Calculated properties

* In/Pt(100) (single adatom): r2SCAN+rVV10 closest Pt separation at the energetically most favourable adsorption site 2.68 Å, height h at the preferred adsorption site, above the top atom of the clean surface 1.81 Å, Bader charge at the most stable site 0.74 e, absolute Hirshfeld spin moment of the adatom at its most stable site 0.00 μB